{"formula": "monoclinic Te₅Se", "sg": "C2", "case": "Sb at the Se position, on 1 of 6 sublattice sites", "xc": "GGA-PBEsol", "ΔE_sub [eV]": 0.01}
{"formula": "orthorhombic ordered In₀.₅Al₀.₅N", "sg": "Pmc2₁", "case": "(010)-oriented surface, slab thickness = 17.4 Å", "xc": "HSE06@PBE", "conduction band minimum below the vacuum level [eV]": 3.97}
{"formula": "rhombohedral NiTiSi₄", "sg": "R3̄m", "case": "(112̄0)-oriented surface, slab thickness = 7.3 Å", "xc": "DFT-LDA", "remark": "doubtful: it includes the strain energy of another functional's geometry", "surface formation energy [J/m^2]": 1.71}
{"formula": "orthorhombic ordered Zr₀.₅Ti₀.₅C", "sg": "Pmmn", "case": "(010)-oriented surface, slab thickness = 6.8 Å", "xc": "GGA-PBE", "remark": "doubtful: it includes the strain energy of another functional's geometry", "surface formation energy [J/m^2]": 1.49}
{"formula": "rhombohedral ordered Si₀.₅Ge₀.₅", "sg": "R3̄m", "xc": "GFN1-xTB (tight binding)", "theoretical energy of the lowest unoccupied state relative to the highest occupied state [eV]": 0.120}
{"formula": "cubic ordered Sn₀.₈₇₅Si₀.₁₂₅", "sg": "P4̄3m", "case": "P at the Si position, on 1 of 4 sublattice sites", "xc": "GGA-PBEsol", "DOS within ~0.4 eV of EF [states/eV per atom]": 0.137}
{"formula": "alpha-GeTe", "sg": "R3m", "case": "(11-20) surface, 6.2 Å film", "xc": "HSE", "VBM depth below vacuum [eV]": 4.97}
{"formula": "MnTe₂", "case": "(001)-cut slab, approximately 8 Å thick, with Sn on the outermost Mn sites", "xc": "GGA-PBE", "DOS within ~0.2 eV of EF [states/eV per atom]": 0.515, "spin polarization near EF [%]": 10.13, "maximum site-projected spin moment [Bohr magnetons]": 3.051}
{"formula": "Cs2MgCdBr6", "sg": "P-3m1", "xc": "LDA+SOC", "remark": "doubtful", "direction-averaged hole mass mh (harmonic mean) [m_e]": 1.157}
{"formula": "WZ AlAs", "case": "Pb at the Al position, 5.56% Pb substitution", "xc": "DFT-LDA", "lattice parameter a [Å]": 4.016, "c [Å]": 6.571, "⟨d⟩ from the doped site to its 4 NNs [Å]": 2.724, "relative change in volume per atom [%]": 2.065}
{"formula": "monoclinic SnGeSeTe", "sg": "Pm", "case": "free-standing 2D crystal, 1L nanosheet", "xc": "DFT-LDA", "theoretical minimum direct band gap [eV]": 0.454}
{"formula": "TiMoN", "sg": "I41md", "xc": "MACE-MPA-0 (machine-learned potential)", "polycrystalline shear modulus in the Voigt-Reuss-Hill approximation [GPa]": 92.92, "Hill-averaged Young's modulus [GPa]": 246.3, "elastic constant C11 [GPa]": 483.5, "elastic constant C12 [GPa]": 163.9, "elastic constant C13 [GPa]": 189.6, "elastic constant C33 [GPa]": 223.6}
{"formula": "orthorhombic Sn₂Cu₅Ag", "sg": "Pmm2", "case": "neutral Cu vacancy (site 3 of 3), 32-atom cell, μi = μi(pure element)", "xc": "PET-OMat-S (machine-learned potential)", "defect formation energy [eV]": 0.10}
{"formula": "monoclinic TiZrGe₂Si₂", "sg": "C2", "xc": "GGA-PBEsol", "DOS within ~0.2 eV of EF [states/eV per atom]": 0.345}
{"formula": "hexagonal TiO", "sg": "P6̄2m", "xc": "GGA-PBE", "remark": "doubtful", "DOS within ~0.2 eV of EF [states/eV per atom]": 0.147}
{"formula": "tetragonal Zr₂GeSiO₈", "sg": "I4̄", "case": "neutral native O interstitial, 24-atom cell, μi = μi(pure element)", "xc": "MACE-MPA-0 (machine-learned potential)", "defect formation energy [eV]": 2.22}
{"formula": "orthorhombic WNbVTaO₈", "sg": "Imm2", "case": "(100)-oriented surface, slab thickness = 10.0 Å", "xc": "PET-MAD-S 1.6 (machine-learned potential)", "surface formation energy [J/m^2]": 1.48}
{"formula": "tetragonal ordered Hf₀.₅Zr₀.₅N", "sg": "I4₁/amd", "xc": "GGA-PBEsol", "remark": "doubtful: it includes the strain energy of another functional's geometry", "ΔEf [eV atom⁻¹]": -1.97}
{"formula": "LaIrGe3", "sg": "I4mm", "case": "As substituting for Ge (5-fold site), 1 in 15", "xc": "DFT-LDA", "DOS within ~0.4 eV of EF [states/eV per atom]": 0.326}
{"formula": "monoclinic ordered Sc₀.₇₅Al₀.₂₅N", "sg": "C2/m", "case": "neutral Sc vacancy (site 2 of 2), 32-atom host supercell", "xc": "GGA-PBE", "mean outward NN displacement Δr around the defect [Å]": 0.140, "largest displacement magnitude among host-lattice atoms [Å]": 0.202}
{"formula": "Na2MgSn", "sg": "P63/mmc", "case": "(10-10) surface, 8.7 Å film", "xc": "GGA-PBE", "surface formation energy [J/m^2]": 0.68}
{"formula": "rhombohedral MgPbSeTe", "sg": "R3m", "case": "neutral Se vacancy, 28-atom host supercell", "xc": "WC", "theoretical widest DOS gap near the Fermi level EF [eV]": 0.553, "theoretical energy of the lowest unoccupied state relative to the highest occupied state [eV]": 0.553}
{"formula": "MnP-type PdGe", "sg": "Pnma", "case": "(001)-oriented surface, slab thickness = 9.3 Å", "xc": "GGA-PBEsol", "average nearest-neighbor distance ⟨dNN⟩ [Å]": 2.488, "geometric slab thickness excluding atomic radii [Å]": 8.311, "minimum nearest-neighbour distance [Å]": 2.464}
{"formula": "monoclinic BiSbSeTe₂", "sg": "C2/m", "case": "free-standing 2D crystal, 1L nanosheet", "xc": "BLYP+D3(BJ)", "remark": "doubtful", "direction-averaged hole mass mh (harmonic mean) [m_e]": 0.276}
{"formula": "monoclinic Sn₂Ti₃Sb₂", "sg": "C2/m", "xc": "GGA-PBEsol", "DOS within ~0.2 eV of EF [states/eV per atom]": 0.855}
{"formula": "rhombohedral AlLaSe₃", "sg": "R3c", "xc": "SevenNet-0 (machine-learned potential)", "mean atomic volume [Å³/atom]": 31.8}
{"formula": "tetragonal AcOCl", "sg": "P4/nmm", "xc": "GGA-PBEsol", "static k value": 13.7}
{"formula": "NbC", "case": "(001)-cut slab, approximately 11 Å thick, with Hf on the outermost Nb sites", "xc": "r²SCAN", "theoretical band gap Eg [eV]": 0.00}
{"formula": "monoclinic SnSSe", "sg": "C2/m", "case": "free-standing 2D crystal, N = 3 layers", "xc": "PBE+D3(BJ)", "average nearest-neighbor distance ⟨dNN⟩ [Å]": 2.635, "distance between the outermost atomic planes [Å]": 15.22, "mean interlayer spacing ⟨d⟩ [Å]": 5.975}
{"formula": "TaWSe4", "sg": "P-6m2", "case": "Te substituting for Se (next to 3 Ta), 1 in 16", "xc": "rev-vdW-DF2", "DOS within ~0.4 eV of EF [states/eV per atom]": 0.367}
{"formula": "InAlSb2", "sg": "R3m", "case": "Sn substituting for Sb (next to 3 Al and 1 In), 1 in 14", "xc": "r²SCAN", "lattice parameter a [Å]": 4.491, "c [Å]": 22.14, "⟨d⟩ from the doped site to its 4 NNs [Å]": 2.701, "relative change in volume per atom [%]": -0.010}
{"formula": "monoclinic ReMo₂S₃Se₃", "sg": "Cm", "xc": "r2SCAN+D3(BJ)", "ΔEf [eV atom⁻¹]": -0.69}